DFT results

We ran DFT-r2SCAN on Ga substituting for In at the I2 intrinsic stacking fault on (0001) in InN (indium nitride) (space group P63mc, #186) (charge 0) and found that its Bader charge of Ga at the site nearest the fault plane is 1.63 e, its distance between gallium and its closest atom, for Ga on the site nearest the fault plane is 1.994 Å, its Bader charge of Ga far from the fault is 1.64 e, its nearest-neighbor distance of Ga far from the fault is 1.991 Å and its relaxation volume at a bulk-like site far from the fault plane is -9.5 Å3.

When Li_Ga in monoclinic gallium oxide (charge -2, on the Ga site with 6 O at 1.94 to 2.07 Å) is calculated with DFT-r2SCAN, the avg. Bader charge (2 Ga sites, 3.2 Å from defect center) is 1.89 e and the avg. Bader charge (2 Ga sites, 3.3 Å from defect center) is 1.89 e.

We ran DFT-r2SCAN on As_Ga in CuAu-type InGaAs2 (In and Ga in alternate (001) planes (the real alloy is mostly random), charge 0, atom: Ga with 4 As at 2.44 to 2.48 Å, 4.3 Å from the defect) and found that its ground-state Bader charge of Ga is 0.67 e and its change in Ga Bader charge relative to the perfect crystal is -0.01 e.

When Ga_i in InGaZnO4 (IGZO) (space group P2/m, #10) (Ga and Zn ordered in rows, charge +1, on the In site with 6 O at 2.15 to 2.21 Å, atom: Ga with 4 O at 1.91 to 1.99 Å and 1 In at 2.39 Å, part of the defect) is calculated with DFT-r2SCAN (remark: metastable, as the same atoms form a lower defect), the ground-state Bader charge of Ga is 1.45 e and the change in Ga Bader charge relative to the perfect crystal is -0.48 e.

We ran DFT-r2SCAN on Ga_Ru at the (10-12) CTB in Ru (ruthenium) (space group P63/mmc, #194) and found that its Q_Bader of Ga on the tighter site of the fault plane is 0.42 e, its Ga nearest-neighbour distance at the tighter fault-plane site is 2.541 Å, its Bader charge of Ga far from the fault is 0.43 e, its nearest-neighbor distance of Ga far from the fault is 2.665 Å and its relaxation volume at a bulk-like site far from the fault plane is 0.8 Å3.

We ran DFT-r2SCAN on a F_i-F_i pair in GaN (gallium nitride) (charge -2, atom: Ga with 2 F at 1.91 Å and 3 N at 1.96 to 1.97 Å, 1.9 Å from the defect) and found that its ground-state Bader charge of Ga is 1.76 e and its change in Ga Bader charge relative to the perfect crystal is 0.15 e.

When a H_i-Ga_Ge pair in Ge (germanium) (at the measured lattice, charge 0, atom: Ga with 1 H at 1.72 Å and 3 Ge at 2.40 Å, part of the defect) is calculated with DFT-r2SCAN, the ground-state Bader charge of Ga is 0.44 e.

We ran DFT-r2SCAN on interstitial Ga in organosilicate glass (SiCOH) with a CH3/Si ratio of 2/3 (charge +1, mean over cells) (remark: the glass is a bond-switching model) and found that its Ga Bader charge, transition-state configuration of migration is 0.84 e, its transition-state total magnetic moment for migration is 0 μ_B, its d_min(Ga–X), X = any atom, migration saddle point is 2.41 Å and its strain energy of the amorphous host at the migration saddle point is 0.61 eV.

When a-SiOC with 9% C and no H, with a single Ga interstitial (charge 0, mean over cells' lowest sites) is calculated with DFT-r2SCAN (remark: the glass is a bond-switching model), the Bader partial charge of gallium is 0.89 e and the total magnetization is 1 μ_B.

When a Ga atom (bonded to H and 3 Cl) of intact adsorbed GaCl3 on Si(100)-(2×1), with one H on each dimer atom (coverage 0.85 per nm²) is calculated with r²SCAN on r²SCAN+rVV10 geometries (remark: at best metastable, as a reacted form is lower), the ground-state Bader charge of Ga is 1.54 e, the Bader charge on Ga in the core-hole state, including the charge of the hole is 1.78 e and the Bader electron gain ΔN of the adsorbate in response to core ionization (overestimates the transferred charge) is 0.26.

When lone gallium atom on a free-standing one-layer 1T-HfS2 membrane with one missing S atom in the top face (where it lands from above) is calculated with r²SCAN+rVV10, the Bader partial charge of gallium is 0.25 e, the shortest Ga-S distance is 2.69 Å and the shortest Ga-Hf distance is 3.36 Å.

We ran DFT-r2SCAN on B_As in GaAs (gallium arsenide) (charge -2) and found that its avg. Bader charge (4 Ga sites, 2.1 Å from defect center) is 0.60 e and its avg. Bader charge (12 As sites, 3.9 Å from defect center) is -0.68 e.

We ran DFT-r2SCAN on Ga substituting for Al at the I2 intrinsic stacking fault on (0001) in AlN (aluminum nitride) (space group P63mc, #186) (charge 0) and found that its Bader charge of Ga at the site nearest the fault plane is 1.63 e, its distance between gallium and its closest atom, for Ga on the site nearest the fault plane is 1.945 Å, its Bader charge of Ga far from the fault is 1.66 e, its nearest-neighbor distance of Ga far from the fault is 1.941 Å and its relaxation volume at a bulk-like site far from the fault plane is 1.9 Å3.

We ran r²SCAN+rVV10 on one Ga atom on a free-standing trigonal-prismatic (1H) MoS2 monolayer missing one S atom from its upper face (where it lands from below) and found that its Bader partial charge of gallium is 0.67 e, its Hirshfeld magnetic moment of Ga is 0.00 μ_B, its total magnetization is 1 μ_B, its shortest Ga-S distance is 2.62 Å and its shortest Ga-Mo distance is 3.36 Å.

We ran DFT-r2SCAN on Ga_Mg in MgO (magnesium oxide) (charge -1, atom: Ga with 6 O at 2.30 to 2.32 Å and 8 Mg at 2.96 to 2.97 Å, part of the defect) and found that its ground-state Bader charge of Ga is 0.72 e.

We ran DFT-r2SCAN on Ga on Si's site at the stacking fault on (110) in MoSi2 (space group I4/mmm) (with a shift of 1/4[1-11]) and found that its Bader charge of Ga at the site nearest the fault plane is 0.14 e, its distance between gallium and its closest atom, for Ga on the site nearest the fault plane is 2.575 Å, its Bader charge of Ga far from the fault is 0.14 e, its nearest-neighbor distance of Ga far from the fault is 2.583 Å and its relaxation volume at a bulk-like site far from the fault plane is 2.5 Å3.